Calculated properties

Crystal & Case & Theory & Remark & Isotropic ¹¹⁵In HFCC [MHz] & Principal value of A(¹¹⁵In) with the smallest magnitude [MHz] & ¹¹⁵In HFCC (intermediate-magnitude principal component) [MHz] & Strongest principal hyperfine coupling to the indium-115 nucleus [MHz] \\
\hline
amorphous InGaZnO4 of low density (4.75 g/cm³) & In atom (neighbours O at 2.07, 2.15, 2.22, 2.22, 2.24 and 2.25 Å; nearest metal Zn at 2.99 Å; 6.53 Å from the defect) at interstitial H (charge 0; as a hydroxyl; nearest metals Ga at 2.4 Å, Zn at 2.6 Å, In at 2.7 Å, Ga at 3.2 Å and Zn at 3.2 Å) & HSE06 on r2SCAN geometries & not checked against measurements; a learned potential made the glass; it may ionize in a larger cell; this method's Ga and In couplings were 30 to 70% too small in two measured radicals; the isotropic part lacks core polarization & 98.0 & 97.0 & 98.0 & 100 \\
non-crystalline In–Ga–Zn oxide with [In]:[Ga]:[Zn] = 2:3:1 & In atom (neighbours O at 2.07, 2.09, 2.13, 2.15 and 2.26 Å; nearest metal Zn at 3.16 Å; 4.34 Å from the defect) at an O vacancy holding one H (charge 0; as H on metal; the missing O was bonded to 2 In and 2 Ga; nearest metals Ga at 2.0 Å, In at 2.1 Å, Ga at 2.2 Å, In at 2.2 Å and Zn at 3.4 Å) & r²SCAN & not checked against measurements; a learned potential made the glass; it may ionize in a larger cell; this method's Ga and In couplings were 30 to 70% too small in two measured radicals; the isotropic part lacks core polarization; this form is never the stable one in HSE06 & 200 & 199 & 200 & 202 \\